Crystal; System; Functional; Remark; Result
decomposition of surface-bound BH3 to surface-bound BH2 and H on Mo(321) with 7.2 coadsorbed Cl atoms per nm²; in-plane cell area 1.11 nm²; optB88-vdW//rev-vdW-DF2; "the same calculation in rev-vdW-DF2 missed its lab check on clean surfaces' barriers; the layer rearranges into a higher form than its reference, and a lower one may exist; any barrier to entering the layer is left out; the top lies below the separated reactants or products"; apparent activation barrier, referenced to the gas-phase reactant -2.05 eV
Si(001)-2×1 with all other surface sites capped by H; band of the Ge-Si stretch of SiH3 bonded to Ge (one mode per cell) at the reacting site after the step SiH3Cl(g) → SiH3* + Cl* (at the two atoms of one dimer (bare Ge and bare Ge)), in-plane cell area of 2.4 nm²; r²SCAN+rVV10; the product may have lower forms; "mean bond distance of the stretching bonds 2.379 Å; bond-parallel Cartesian force constant k∥ between the two bonded atoms 8.4 eV/Å²"
amorphous In-Zn mixed oxide with a molar In-to-Zn ratio of 2:1; "Zn atom (neighbours O at 1.92, 1.94, 1.96 and 2.09 Å; nearest metal Zn at 2.97 Å; 2.47 Å from the defect) at interstitial H (charge +1; as a hydroxyl; nearest metals Zn at 2.4 Å, Zn at 2.5 Å, Zn at 2.5 Å, In at 2.8 Å and Zn at 2.9 Å)"; HSE06 ΔSCF on r²SCAN geometries; "not checked against measurements; a learned potential made the glass; without the cell's charged background, about 0.2 eV higher per unit of positive charge"; Zn 2p BE shift vs. mean Zn BE of the defect-free film 0.25 eV
the gas-phase reaction WCl5 + cyclo[OSiH2OSiH2OSiH2OSiH2] → W(OSiH2OSiH2OSiH2OSiH2Cl)Cl4; "second reactant: a molecular model of a siloxane ring of four Si; surface modeled: silica"; PBE0-D3(BJ)//ωB97X-D3(BJ); "not checked against measurements; the new group bends back onto the metal, which a surface may not allow; strong spin-orbit coupling is left out"; enthalpy of reaction at 298 K -58.6 kJ/mol
amorphous phase of In-Ga-Zn-O with 2:1:3 cation stoichiometry; "In atom (bonded to 5 O and 1 H; to 6 O without the defect; 1.93 Å from the defect) at an O vacancy holding two H (charge 0; as two H on metals; the missing O was bonded to 2 In and 2 Zn; nearest metals In at 2.2 Å, In at 2.2 Å, Zn at 2.4 Å, Zn at 3.1 Å and Zn at 3.1 Å)"; r2SCAN meta-GGA; "such values missed their lab check, which had only other elements; a learned potential made the glass"; "¹¹⁵In nuclear quadrupole coupling constant (C_Q) -123 MHz; quadrupole asymmetry parameter η 0.55"
reaction Ir(C2H4)2(acac)* → Ir(CH3C(O)CC(CH3)O)(C2H4)2* + H* on Ir(111) precovered with 5.6 CO per nm²; 1.61 nm² cell, acac: acetylacetonate; optB88-vdW//rev-vdW-DF2; "the same calculation in rev-vdW-DF2 missed its lab check on clean surfaces' barriers; the barrier may be too high, as the path starts above the reactants' lowest state"; "activation energy from the adsorbed reactant 1.19 eV; apparent activation barrier, referenced to the gas-phase reactant -0.50 eV"
the reactant complex of the gas-phase oxidative addition CuCp + CH3CH2I → Cu(C2H5)CpI; singlet; ωB97X-D3(BJ); -; "S − S(separated reactants) at 298 K and 1 bar -140.2 J/(mol K); sum of Hirshfeld atomic charges Σq over the fragment from reactant 1 -0.17 e"
gaseous Sc(NHMe)3; name: tris(methylamido)scandium; ωB97M-V//ωB97X-D3(BJ); the ion is at best metastable; "Sc 4s character of the excess-electron orbital in the relaxed anion 36 %; Sc 3d character of the excess-electron orbital in the relaxed anion 24 %; fraction of the relaxed anion's excess-electron orbital outside the occupied free-atom shells 34 %; root-mean-square radius of the excess electron's orbital at the optimized anion geometry 2.9 Å"
single interstitial Li atom in a-Ti42Si8N50; initial guess: largest voids, structure relaxed, mean across sites; PBEsol on r²SCAN geometries; "not checked against measurements; a learned potential made the glass; the glass settled further at some sites"; solution energy referenced to bulk Li -1.10 eV
loss of one Cl atom from adsorbed AlCl2 to the Rh(100) surface, leaving AlCl* and Cl*; -; rev-vdW-DF2; -; "length of the breaking Al-Cl bond in the transition state 2.38 Å; imaginary frequency of the transition state (magnitude, rigid slab) 17 cm⁻¹; q_Bader(ads) at the TS 0.65 e; ZPE difference between transition state and initial state 0.00 eV"
single interstitial Ni atom in a-Si2N2O; charge state 0, averaged over cells; r2SCAN meta-GGA; a learned potential made the glass; "Bader net charge qB of Ni at the initial site of the migration path 0.01 e; total magnetization at the starting point of the migration path 0.0 μ_B; dNN(Ni) in the initial state of migration 1.92 Å; network deformation energy of the glass in the initial configuration of the diffusion hop 1.31 eV"
Fe-on-Ga substitutional defect near the amorphous Al2O3/amorphous InGaZnO4 heterointerface; 0.4 Å into the amorphous InGaZnO4 from interface 2, at a site bonded to 5 O, Fermi level at the VBM of amorphous InGaZnO4, against bcc Fe and α-Ga; HISS; "one site in one model; a hybrid's energy for a metal is a doubtful reference; not checked against measurements"; "formation energy (q = +1) -1.03 eV; formation energy (q = 0) 0.22 eV; formation energy (q = -1) 3.40 eV"
cubic scandium sesquioxide; Fe atom occupying a Sc lattice site (Fe(Sc)), site 8a, first coordination shell 6 × O, average site–O distance 2.12 Å; HSE06 hybrid DFT; "a charge may not be stable; the carriers may be the host's own; this method missed its lab check"; highest thermodynamically stable charge state 3 e
vitreous HfSiO4; reaction Si-O + HCl → Si-Cl + H-O of one molecule with one Si-O bond, a single typical 1.62 Å bond between the attacked Si (bound to 4 O) and the leaving O (bound to 2 Si, bond angle 138°); r²SCAN+rVV10; "a learned potential made the glass; other bonds change too; rough, as the saddle's unstable mode wasn't resolved; the attacked bond doesn't fully break"; zero-point vibrational energy (ZPVE) correction to the saddle-point energy relative to the free molecule and the gas-free glass 0.11 eV
Cu_In + H near the interface of amorphous HfO2 on amorphous In2O3; distance from interface 1 into the amorphous In2O3: 3.2 Å; r2SCAN meta-GGA; "one site in one model; one charge is only metastable; the glass itself may hold the carrier; includes a wider rearrangement of the stack; involves a charge at which the stack's own anions bond to each other; its depth differs with its charge; not checked against measurements"; (+3/+2) charge transition level above the VBM of amorphous In2O3 1.22 eV
the aqueous cleavage of the Ga-O bond of [Ga(OH)3-OSi(OH)3]⁻ (a cluster model of a silicate of Ga) by HF with H3O⁺; 3 further explicit waters, etchant at 1 mol/L, its parts already together, a path on which the metal first binds the new group; r²SCAN-D4/SMD//B3LYP-D4; "this method missed its lab check; includes the metal's uptake of water; the metal may hold too few waters; forms with a further bridge, which can be much lower, were left out"; ΔG‡(TS1) vs. separated reactants (Ga–F formation, 25 °C) -27.5 kJ/mol